Calculated properties

| formula | case | functional | remark | result |
|---|---|---|---|---|
| aqueous cleavage of the B-N bond of B(OH)2-NHBH2 (a cluster model of boron nitride) by water (helped by H3PO4) | 1 M etchant, 3 more waters treated explicitly, associative channel | LC-ωPBE-D3(BJ)/SMD//B3LYP-D4 | this method missed its lab check; the change with temperature is unreliable | log₁₀(k_TST/s⁻¹) per bond (80 °C, [etchant] = 1 M) 0.3; log₁₀(k_TST/s⁻¹) per bond (160 °C, [etchant] = 1 M) 0.8 |
| Si–N scission by HF(aq) at Si(NH2)2-NH in cyclo-Si(NH2)2NH(SiH2NH)2 (Si3N4 cluster model) | 1 M etchant, 3 more waters treated explicitly, associative channel | ωB97M-V/C-PCM//B3LYP-D4 | this method missed its lab check; the change with temperature is unreliable; probably overstates the barrier, as another protonated group would leave first; ωB97M-V's Si-N barriers are far below those from measured etch rates | log₁₀(k_TST/s⁻¹) per bond (80 °C, [etchant] = 1 M) 6.4 |
| the aqueous cleavage of the Si-O bond of SiH-O at a corner of the cage Si4O6, whose other corners bear H (a cluster model of hydrogen silsesquioxane) by HF with H3O⁺ | 3 further explicit waters, etchant at 1 mol/L, its parts already together, associative path | ωB97M-V/C-PCM//B3LYP-D4 | this method missed its lab check; the change with temperature is unreliable | lg(k/s⁻¹) per bond from Eyring theory at 80 °C and c(preassociated etchant) = 1 mol/L 2.4 |
| aqueous reaction between the F⁻ anion and Si(OH)3-CH2SiH3 (a cluster analogue of SiC or SiCO) that breaks the Si–C linkage | 1 M etchant, 2 more waters treated explicitly, associative channel | DLPNO-CCSD(T)/CBS//B3LYP-D4 plus ωB97M-V/SMD solvation | this method missed its lab check; the change with temperature is unreliable | log₁₀(k_TST/s⁻¹) per bond (80 °C, [etchant] = 1 M) -5.6 |
| oxidative reaction of CH3C(O)OOH with the Si–Si linkage of the silicon model cluster SiHF2–SiH3 in aqueous medium | 3 extra explicit H2O, [etchant] = 1 M, multistep oxidation pathway | r2SCAN-D4/SMD//B3LYP-D4 | this method missed its lab check; the change with temperature is unreliable | log₁₀(k_TST/s⁻¹) per bond (80 °C, [etchant] = 1 M) 8.1 |
| aqueous cleavage of the Ge-O bond of Ge(GeH3)3-OGeH3 (a cluster model of germanium's native oxide) by water | extra explicit H2O: 3, medium: pure water, mechanism: direct with no adduct | LC-ωPBE-D3(BJ)/SMD//B3LYP-D4 | this method missed its lab check; the change with temperature is unreliable | base-10 logarithm of the per-bond Eyring rate (s⁻¹) in neat water at 80 °C -3.3; base-10 logarithm of the per-bond Eyring rate (s⁻¹) in neat water at 160 °C -2.0 |
| the aqueous cleavage of the Si-O bond of Si((CH2)3NH2)(OH)2-OSiH3 (a cluster model of a low-k film or a silane's monolayer) by water | 3 further explicit waters, in pure water, associative path | ωB97M-V/C-PCM//B3LYP-D4 | this method missed its lab check; the change with temperature is unreliable | base-10 logarithm of the per-bond Eyring rate (s⁻¹) in neat water at 80 °C 2.0; base-10 logarithm of the per-bond Eyring rate (s⁻¹) in neat water at 160 °C 2.4 |
| Ti–N bond-breaking step in wet etching of surface-oxidized titanium nitride by aqueous HF with H3O⁺ (Ti(OH)3-NHTi(OH)3 cluster) | 3 additional explicit water molecules, 1 M preassociated etchant, incoming ligand binds to the metal first | ωB97M-V/C-PCM//B3LYP-D4 | this method missed its lab check; the change with temperature is unreliable; the metal has fewer neighbors than in many solids, so may react far more easily than its film; the metal may hold too few waters; ωB97M-V's barriers on metals are below measured ones; forms with a further bridge, which can be much lower, were left out | lg(k/s⁻¹) per bond from Eyring theory at 80 °C and c(preassociated etchant) = 1 mol/L 10.1 |
| Si-N bond breaking by HF(aq) together with H3O⁺(aq) in a cluster model of polysilazane or H-rich silicon nitride (SiH2(NH2)-NHSiH3) | 3 extra explicit H2O, [preassociated etchant] = 1 M, associative mechanism | LC-ωPBE-D3(BJ)/SMD//B3LYP-D4 | this method missed its lab check; the change with temperature is unreliable; probably overstates the barrier, as another protonated group would leave first; ωB97M-V's Si-N barriers are far below those from measured etch rates | lg(k/s⁻¹) per bond from Eyring theory at 80 °C and c(preassociated etchant) = 1 mol/L 9.7 |
| splitting of the germanium–hydrogen bond of GeH2(SiH3)–H (a cluster mimicking SiGe) by the HF2⁻ anion in water | 3 extra explicit H2O, [etchant] = 1 M, direct route, no adduct | DLPNO-CCSD(T)/CBS//B3LYP-D4 plus ωB97M-V/SMD solvation | this method missed its lab check; the change with temperature is unreliable; ωB97M-V's barriers for Ge and SiGe are far above those from measured etch rates | log₁₀(k_TST/s⁻¹) per bond (80 °C, [etchant] = 1 M) -10.2 |
| Si-Si bond breaking by aqueous HF in the presence of acetic acid for silicon modeled as a Si(SiH3)F2-SiH3 cluster | 3 extra explicit H2O, [preassociated etchant] = 1 M, associative mechanism | r2SCAN-D4/SMD//B3LYP-D4 | this method missed its lab check; the change with temperature is unreliable; rough, as its top isn't a saddle; B3LYP-D4 and ωB97M-V disagree, so the saddle may be misplaced | lg(k/s⁻¹) per bond from Eyring theory at 80 °C and c(preassociated etchant) = 1 mol/L 1.0 |
| aqueous cleavage of the Al-F bond of [AlF(H2O)4-F]⁺ by F⁻ | explicit solvation by 3 further H2O, 1 mol dm⁻³ etchant, mechanism in which the metal first coordinates the new ligand | PBE0-D3(BJ)/SMD//B3LYP-D4 | this method missed its lab check; the change with temperature is unreliable; ωB97M-V's barriers on metals are below measured ones | log₁₀(k_TST/s⁻¹) per bond (80 °C, [etchant] = 1 M) 4.0 |
| aqueous cleavage of the Sn-O bond of Sn(OH)3-OIn(OH)2(H2O) (a cluster model of an oxide of In, Ga, Zn or Sn, such as IGZO or ITO) by HF with H3O⁺ | 3 additional explicit water molecules, 1 M preassociated etchant, incoming ligand binds to the metal first | LC-ωPBE-D3(BJ)/SMD//B3LYP-D4 | this method missed its lab check; the change with temperature is unreliable; the metal has fewer neighbors than in many solids, so may react far more easily than its film; the metal may hold too few waters; ωB97M-V's barriers on metals are below measured ones; forms with a further bridge, which can be much lower, were left out | lg(k/s⁻¹) per bond from Eyring theory at 80 °C and c(preassociated etchant) = 1 mol/L 4.7 |
| hydrolytic cleavage of the silicon–oxygen bond of the SiO2 model compound Si(OH)3-OSi(OH)3 by H3O⁺ in aqueous acid | 1 further explicit water, etchant at 1 mol/L, associative path | DLPNO-CCSD(T)/CBS//B3LYP-D4 plus ωB97M-V/SMD solvation | this method missed its lab check; the change with temperature is unreliable; with so few waters the separated reactants lie too high, so the etchant seems too reactive | log₁₀(k_TST/s⁻¹) per bond (80 °C, [etchant] = 1 M) -1.3; log₁₀(k_TST/s⁻¹) per bond (160 °C, [etchant] = 1 M) -0.1 |
| the aqueous cleavage of the Ge-Si bond of Ge(SiH3)(OH)2-SiH3 (a cluster model of SiGe) by F⁻ | 1 further explicit water, etchant at 1 mol/L, associative path | LC-ωPBE-D3(BJ)/SMD//B3LYP-D4 | this method missed its lab check; the change with temperature is unreliable; with so few waters the separated reactants lie too high, so the etchant seems too reactive; ωB97M-V's barriers for Ge and SiGe are far above those from measured etch rates | log₁₀(k_TST/s⁻¹) per bond (80 °C, [etchant] = 1 M) -3.4 |
| aqueous-phase attack of the HF2⁻ ion that cleaves the Si–N bond of Si(NH2)2F-NHSiH3 (a cluster representing silicon nitride) | 1 M etchant, 4 more waters treated explicitly, associative channel | r2SCAN-D4/SMD//B3LYP-D4 | this method missed its lab check; the change with temperature is unreliable; probably overstates the barrier, as another protonated group would leave first; another path, with a much lower barrier, may be taken instead; ωB97M-V's Si-N barriers are far below those from measured etch rates | log₁₀(k_TST/s⁻¹) per bond (80 °C, [etchant] = 1 M) 5.7 |
| hydrolytic cleavage of the gallium–oxygen bond of the Ga2O3 model compound GaF2(H2O)-OGa(OH)2(H2O) by H2O in an aqueous medium | model with 3 extra explicit waters, bond hydrolysis in pure water | r2SCAN-D4/SMD//B3LYP-D4 | this method missed its lab check; the change with temperature is unreliable; the metal has fewer neighbors than in many solids, so may react far more easily than its film; the metal may hold too few waters; ωB97M-V's barriers on metals are below measured ones; forms with a further bridge, which can be much lower, were left out | base-10 logarithm of the per-bond Eyring rate (s⁻¹) in neat water at 80 °C 7.5; base-10 logarithm of the per-bond Eyring rate (s⁻¹) in neat water at 160 °C 8.5 |
| hydrolytic cleavage of the aluminum–oxygen bond of the Al2O3 model compound Al(OH)2(H2O)-OAl(OH)2(H2O) facilitated by aqueous NH3 | extra explicit H2O: 3, etchant: 1 mol/L, reaction type: hydrolysis | LC-ωPBE-D3(BJ)/SMD//B3LYP-D4 | this method missed its lab check; the change with temperature is unreliable; the metal has fewer neighbors than in many solids, so may react far more easily than its film; the metal may hold too few waters; ωB97M-V's barriers on metals are below measured ones; forms with a further bridge, which can be much lower, were left out | log₁₀(k_TST/s⁻¹) per bond (80 °C, [etchant] = 1 M) 6.7 |
| hydrolytic cleavage of the aluminum–antimony bond of the AlSb model compound Al(OH)2(H2O)-SbH2 by H3O⁺ in aqueous acid | extra explicit H2O: 3, etchant: 1 mol/L, reaction type: hydrolysis | LC-ωPBE-D3(BJ)/SMD//B3LYP-D4 | this method missed its lab check; the change with temperature is unreliable; the metal has fewer neighbors than in many solids, so may react far more easily than its film; the metal may hold too few waters; ωB97M-V's barriers on metals are below measured ones | log₁₀(k_TST/s⁻¹) per bond (80 °C, [etchant] = 1 M) 5.8; log₁₀(k_TST/s⁻¹) per bond (160 °C, [etchant] = 1 M) 5.0 |
| acid hydrolysis of the Si–O bond in SiF3-OGe(OH)3 (a cluster model of SiGe oxide) with aqueous H3O⁺ | 1 M etchant, 3 more waters treated explicitly, associative channel | r2SCAN-D4/SMD//B3LYP-D4 | this method missed its lab check; the change with temperature is unreliable; probably too high, as the hydronium must stay beside the bond | log₁₀(k_TST/s⁻¹) per bond (80 °C, [etchant] = 1 M) 2.9; log₁₀(k_TST/s⁻¹) per bond (160 °C, [etchant] = 1 M) 2.6 |
| rupture of the Si–N bond of Si(NH2)3-NHSiH3 (a molecular model of silicon nitride) by the OH⁻ anion together with the N(CH3)4⁺ cation in water | 3 extra explicit H2O, [preassociated etchant] = 1 M, associative mechanism | PBE0-D3(BJ)/SMD//B3LYP-D4 | this method missed its lab check; the change with temperature is unreliable; ωB97M-V's Si-N barriers are far below those from measured etch rates | lg(k/s⁻¹) per bond from Eyring theory at 80 °C and c(preassociated etchant) = 1 mol/L 0.6 |
| Si–Si bond scission by OH⁻ in water for the silicon model cluster SiH2(OH)–SiH3 | 1 M etchant, 3 more waters treated explicitly, associative channel | LC-ωPBE-D3(BJ)/SMD//B3LYP-D4 | this method missed its lab check; the change with temperature is unreliable | log₁₀(k_TST/s⁻¹) per bond (80 °C, [etchant] = 1 M) 4.2 |
| combined attack of HF and H3O⁺ in aqueous solution that cleaves the Si–N bond at a Si(NH2)-NH vertex of the Si4(NH)6 cage (silicon nitride cluster model, H on the other vertices) | adduct-free direct pathway, 1 M etchant as a preformed complex, 3 added explicit waters | LC-ωPBE-D3(BJ)/SMD//B3LYP-D4 | this method missed its lab check; the change with temperature is unreliable; ωB97M-V's Si-N barriers are far below those from measured etch rates | lg(k/s⁻¹) per bond from Eyring theory at 80 °C and c(preassociated etchant) = 1 mol/L 10.4 |
| reaction of aqueous OH⁻ with SiH2(SiH3)-Cl (a cluster model of Si after halogen etching) that breaks the Si-Cl bond | 3 extra explicit H2O, [etchant] = 1 M, direct route, no adduct | PBE0-D3(BJ)/SMD//B3LYP-D4 | this method missed its lab check; the change with temperature is unreliable; rough, as its top isn't a saddle | log₁₀(k_TST/s⁻¹) per bond (80 °C, [etchant] = 1 M) 7.0 |
| SiF3-H + H2O2 reaction (Si–H oxidation, aqueous) | 3 extra explicit H2O, [etchant] = 1 M, multistep oxidation pathway | PBE0-D3(BJ)/SMD//B3LYP-D4 | this method missed its lab check; the change with temperature is unreliable | log₁₀(k_TST/s⁻¹) per bond (80 °C, [etchant] = 1 M) 2.7 |
| wet chemical oxidation of the Ge-Si bond in SiGe (cluster model GeH2(SiH3)-SiH3) by HO2⁻ in water | additional explicit waters: none, etchant: 1 mol/L, oxidation mechanism: stepwise | PBE0-D3(BJ)/SMD//B3LYP-D4 | this method missed its lab check; the change with temperature is unreliable; with so few waters the separated reactants lie too high, so the etchant seems too reactive; ωB97M-V's barriers for Ge and SiGe are far above those from measured etch rates | log₁₀(k_TST/s⁻¹) per bond (80 °C, [etchant] = 1 M) 7.4 |
| HCl attack on a Hf(OH)3-OHf(OH)3 cluster representing HfO2 with Hf–O bond rupture in aqueous medium | 3 additional explicit water molecules, 1 M preassociated etchant, incoming ligand binds to the metal first | ωB97M-V/C-PCM//B3LYP-D4 | this method missed its lab check; the change with temperature is unreliable; the metal has fewer neighbors than in many solids, so may react far more easily than its film; the metal may hold too few waters; ωB97M-V's barriers on metals are below measured ones; forms with a further bridge, which can be much lower, were left out | lg(k/s⁻¹) per bond from Eyring theory at 80 °C and c(preassociated etchant) = 1 mol/L 3.6 |
| HF2⁻-induced splitting of Si(OH)F2-OSi(OH)3 (SiO2 model cluster) at its Si–O bond under aqueous conditions | 1 M etchant, 3 more waters treated explicitly, associative channel | LC-ωPBE-D3(BJ)/SMD//B3LYP-D4 | this method missed its lab check; the change with temperature is unreliable | log₁₀(k_TST/s⁻¹) per bond (80 °C, [etchant] = 1 M) 5.6 |
| cleavage of the Ge–O bond by HF in water for the GeF3-OSiH3 cluster model of oxidized SiGe | 1 M etchant, 3 more waters treated explicitly, associative channel | r2SCAN-D4/SMD//B3LYP-D4 | this method missed its lab check; the change with temperature is unreliable | log₁₀(k_TST/s⁻¹) per bond (80 °C, [etchant] = 1 M) 6.6 |
| reaction of aqueous OH⁻ with Si(SiH3)3-F (a cluster model of Si after halogen etching) that breaks the Si-F bond | 1 M etchant, 2 more waters treated explicitly, associative channel | LC-ωPBE-D3(BJ)/SMD//B3LYP-D4 | this method missed its lab check; the change with temperature is unreliable; rough, as its top isn't a saddle | log₁₀(k_TST/s⁻¹) per bond (80 °C, [etchant] = 1 M) 6.2 |
| splitting of the silicon–hydrogen bond of Si(GeH3)F2–H (a cluster mimicking SiGe) by the OH⁻ anion in water | 1 M etchant, 3 more waters treated explicitly, associative channel | LC-ωPBE-D3(BJ)/SMD//B3LYP-D4 | this method missed its lab check; the change with temperature is unreliable; another path, with a much lower barrier, may be taken instead | log₁₀(k_TST/s⁻¹) per bond (80 °C, [etchant] = 1 M) 1.0 |
| splitting of the Si–Br bond in Si(SiH3)3–Br (a cluster mimicking Si after halogen-based etching) on reaction with H3PO4 under aqueous conditions | 1 M etchant, 3 more waters treated explicitly, associative channel | PBE0-D3(BJ)/SMD//B3LYP-D4 | this method missed its lab check; the change with temperature is unreliable; rough, as its top isn't a saddle | log₁₀(k_TST/s⁻¹) per bond (80 °C, [etchant] = 1 M) 3.3; log₁₀(k_TST/s⁻¹) per bond (160 °C, [etchant] = 1 M) 3.3 |